Within optB86b-vdW, a sheet of InGaS2 (remark: doubtful: it includes the strain energy of another functional's geometry) is found to have an enthalpy of mixing from the two-dimensional end members GaS and InS of the same structure type of 12.46 meV/atom. A two-dimensional structure of ordered In0.75Ga0.25S was studied in DFT (LDA) (remark: doubtful: it includes the strain energy of another functional's geometry), where its enthalpy of mixing from the two-dimensional end members GaS and InS of the same structure type equals 15.45 meV/atom.